Task: estimate the AM05 result for a neutral Li vacancy in Li2NiO2 [Immm] (45-atom cell).
Answer: total magnetization of the cell 0.994 μB and highest spin magnetic moment among all atomic sites 0.098 μB